compound, symmetry, system, method, remark, result, experiment
MgScAlO4, R3m, "(11-20) surface, 6.5 Å film", DFT-PBE, doubtful: it includes the strain energy of another functional's geometry, surface energy 1.18 J/m², -
nickel monosilicide(110) slab, "Pmmn, No. 59", 11.0 Å film, DFT (LDA), -, work function 4.89 eV, NiSi (Pnma): work function = 4.84 eV
ZnSn3O4, I4mm, -, r2SCAN+D3(BJ), -, lattice constant a 5.367 Å; lattice constant c 9.287 Å; density 6.028 g/cm³; mean distance to the nearest neighbour 2.075 Å; mean spacing of the layers 4.643 Å, -
Sn2GeSi, C2/m, -, DFT-PBE, -, lattice constant a 14.19 Å; lattice constant b 4.307 Å; lattice constant c 7.583 Å; density 4.921 g/cm³; mean distance to the nearest neighbour 2.554 Å; β of the conventional cell 99.89 °, -
molybdenum trioxide, -, two-dimensional (2D) nanosheet, DFT-PBE, -, ionization potential 8.46 eV, -
sodium iron arsenide, "P4/nmm, No. 129", "tungsten substituting for sodium, 1 in 8", DFT-PBE, -, substitution energy 2.17 eV, -
TiMnZnPb, "Pmm2, No. 25", -, DFT-PBEsol, -, volume 16.9 Å³ per atom, -
FeCo2, "P-3m1, No. 164", -, DFT-PBEsol, -, lattice constant a 2.473 Å; lattice constant c 6.097 Å, -
TaNbC2(11-20) slab, "R-3m, No. 166", 4.7 Å film, WC, -, work function 3.97 eV, -
MgZnNF, P-6m2, "(11-20) surface, 5.3 Å film", PBEsol+D3, doubtful: it includes the strain energy of another functional's geometry, surface energy 0.96 J/m², -
H3OCl, -, two-dimensional (2D) nanosheet, PW91, -, electron affinity 2.12 eV, -
GeSi2, C2/m, "(100) surface, 17.5 Å film, hydrogen-capped", DFT-HSE06, -, calculated smallest direct gap 1.524 eV, -
Pd2Sb2TeSe, "P21, No. 4", -, revTPSS, -, calculated band gap 0.00 eV, -
InGaSe2, "R3m, No. 160", -, PBE+D3(BJ), -, calculated widest gap near the Fermi level 0.381 eV; calculated gap between filled and empty levels 0.381 eV, -
GaBN2(11-20) slab, "R3m, No. 160", 5.8 Å film, DFT-PBEsol, -, electron affinity 3.29 eV, -
BiSb3Se2Te4, "Cm, No. 8", "two-dimensional (2D) nanosheet, 1 layer", PBE+D3(BJ), -, electron affinity 4.27 eV, -